Simulation summary

Formula & Case & Functional & Remark & Infrared intensity (per cell, field normal to the surface) [km/mol] \\
\hline
low-cristobalite SiO$_{2}$(101) (single-silanol coverage: 4.9 nm⁻²) & band of the antisymmetric Si-C stretch of CH3 bonded to Si (mixed with the motion of the slab's own bonds; rock of CH3 bonded to Si; 2 modes per cell) at the reacting site before the step O-SiMe3* + HfCl4 → O-HfCl3* + SiMe3Cl (earlier: SiMe3(NMe2) binds at O-H and loses NMe2 as HNMe2), lateral cell size 1.6 nm² & rev-vdW-DF2 & not checked against measurements; less sure, as it couples to atoms that were held & 0.1 \\